DFT results

formula & case & method & remark & In 3d BE shift vs. mean In BE of the defect-free film [eV] \\
\hline
amorphous In-Ga-Zn oxide (In:Ga:Zn = 2:1:3) & In atom (with a share of the trapped electrons; neighbours O at 2.16, 2.19, 2.25 and 2.35 Å; nearest metal Zn at 2.81 Å; 1.76 Å from the defect) at an O vacancy (charge 0; the missing O was bonded to 2 In and 2 Zn; nearest metals Zn at 1.4 Å, In at 1.8 Å, Zn at 1.9 Å, In at 2.5 Å and In at 3.5 Å) & r2SCAN ΔSCF & not checked against measurements; a learned potential made the glass & -0.01 \\
amorphous In-Zn oxide (In:Zn = 1:3) & In atom (with a share of the trapped electrons; neighbours O at 2.11, 2.31, 2.34 and 2.34 Å; nearest metal Zn at 2.61 Å; 2.2 Å from the defect) at an O vacancy holding one H (charge -1; as H on metal; the missing O was bonded to 1 In and 3 Zn; nearest metals Zn at 1.9 Å, Zn at 2.1 Å, Zn at 2.1 Å, In at 2.2 Å and Zn at 3.1 Å) & r2SCAN ΔSCF & not checked against measurements; a learned potential made the glass; it may ionize in a larger cell; metals trap two of the electrons, and in HSE06 such forms are almost never as stable as charge +1; without the cell's charged background, about 0.2 eV higher per unit of positive charge & -0.29 \\